Simulation summary

OH⁻-mediated Ge–Si bond scission in the SiGe model cluster Ge(GeH3)(SiH3)(OH)-SiH3 in water (3 additional explicit water molecules, 1 M etchant, associative mechanism) was studied in ωB97M-V/C-PCM//B3LYP-D4 (remark: this method missed its lab check; ωB97M-V's barriers for Ge and SiGe are far above those from measured etch rates), where its ΔG‡ at 25 °C (maximum rise in G from the reactants or any prior minimum) equals 86.1 kJ/mol and its log10 k (Eyring, per bond, k in s⁻¹, 25 °C, 1 M etchant) equals -2.3.

Within LAK with a full core hole on r2SCAN geometries, an O atom (neighbours Ga at 1.88 Å (which has 4 O), In at 2.13 Å (5 O), In at 2.20 Å (5 O), In at 2.59 Å (4 O); 2.74 Å from the defect) at an O vacancy (charge 0; the missing O was bonded to 2 In and 1 Zn; nearest metals In at 2.0 Å, Zn at 2.1 Å, In at 2.6 Å, In at 2.7 Å and Ga at 3.4 Å) in amorphous indium gallium zinc oxide with an atomic ratio of In:Ga:Zn = 3:1:1 (spectral broadening 1 eV, measured ZnO peak used as the energy calibration standard) (remark: not checked against measurements; a learned potential made the glass; it may ionize in a larger cell) is found to have an oxygen K-edge photoabsorption cross section at peak 1 of 3 of 1.06 Mb, a σ_peak (O K-edge, 2nd of 3 peaks) of 0.63 Mb and an O K-edge XAS peak height (absolute cross section, 3rd of 3 peaks) of 0.34 Mb.

Within LAK, Hf5Sn3 (P63/mcm) (r2SCAN structure) is found to have a v_F (Fermi-surface average) of 3.91 ×10⁵ m/s.

gaseous Hf(NMe2)3(NSi2H6) (NSi2H6: disilylamido) was studied in PBE0-D3(BJ), where its μ equals 2.32 D, its HOMO eigenvalue equals -6.22 eV, its calculated E_gap (HOMO-LUMO) equals 5.87 eV, its ZPVE equals 788.7 kJ/mol, its standard molar entropy S°_m(298 K) equals 664 J/(mol K) and its strongest infrared absorption peak, harmonic wavenumber equals 988 cm-1.

Within r2SCAN-D4//PBE0-D3(BJ), the gas-phase reaction InPh3 → InPh2 + Ph (remark: not checked against measurements) is found to have a BDE_298 of 280.9 kJ/mol.

Within r2SCAN+rVV10, H2O adsorbed on a full inhibitor layer of HCOOH (bound by HCOOH + OH* → CHO2* + H2O; 4.1 per nm²) on amorphous SiO2 with 4.1×10¹⁴ OH/cm² (lateral cell area: 1.45 nm²) (remark: one patch of a glass that a learned potential made; the reference surface relaxed to a lower form; the slab has a lower form) is found to have a shortest H–O distance between the molecule and the surface (H in the molecule, O in the surface) of 1.99 Å and a Bader net charge of the adsorbate of 0.01 e.

Within HISS, O vacancy with 2 added H atoms near the amorphous HfO2/amorphous In2O3 interface (0.0 Å from interface 1 on the amorphous HfO2 side) (remark: one site in one model; the glass itself may hold the carrier; the passivant doesn't stay bonded at the defect; a nearby site is lower; a lower state of another sort isn't counted; its depth differs with its charge; the same calculation in HSE06 missed its lab check) is found to have an ε(+4/+2) − E_VBM, a-In2O3 of 2.90 eV.

Within r2SCAN+rVV10, polar orthorhombic (Pca21) Hf0.5Zr0.5O2 with Ga on 6.25% of the cation sites and compensating vacancies on 1.56% of the O sites (in-plane lattice fixed to the polar phase's (111) plane at -1% biaxial strain, most stable orientation of this phase, one Hf15Zr15Ga2O63 special quasirandom structure) (remark: not checked against measurements) is found to have a short lattice constant of the pseudocubic cell of 5.017 Å, a median of the three pseudocubic lattice parameters of 5.039 Å and a longest pseudocubic lattice parameter of 5.220 Å.

Within r2SCAN ΔSCF, the Na_In defect in bixbyite indium oxide (Ia-3, No. 206) (charge -2, on the In site with 6 O at 2.18 Å, atom: In with 6 O at 2.12 to 2.28 Å, 3.3 Å from the defect) (remark: such values missed their lab check, which had only other elements) is found to have an In 3d binding energy shift with respect to the corresponding site in the pristine bulk of -0.85 eV, a ΔE_B(In 3d) relative to the perfect-crystal In site average of -0.84 eV, an initial-state In 3d binding-energy shift with respect to the corresponding site in the pristine crystal of -0.86 eV and a final-state contribution to the In 3d core-level shift relative to the same site in the perfect crystal of 0.01 eV.

A Zn atom (bonded to 4 O; 3.66 Å from the defect) at interstitial H (charge -1; as H on metal; nearest metals Zn at 1.7 Å, In at 2.0 Å, Ga at 2.4 Å, Zn at 3.0 Å and Ga at 3.1 Å) in melt-quenched amorphous InGaZnO4 (quench rate 3 K/ps) was studied in DFT (r2SCAN) (remark: such values missed their lab check; a learned potential made the glass; usually not the lowest form at this charge), where its ⁶⁷Zn NQCC (C_Q) equals 27.1 MHz and its quadrupolar asymmetry parameter η_Q equals 0.45.

Within hybrid DFT (HSE06), As on Se's site in γ-InSe (R3m) (on the 3a site with 3 In neighbours at a mean 2.65 Å) (remark: not checked against measurements) is found to have a highest thermodynamically stable charge state of 0.00 e and a lower end of the stable charge-state range of -1 e.

gaseous IrH(acac)I(CO)2 (acac: acetylacetonate) was studied in ωB97X-D3(BJ), where its μ equals 4.42 D.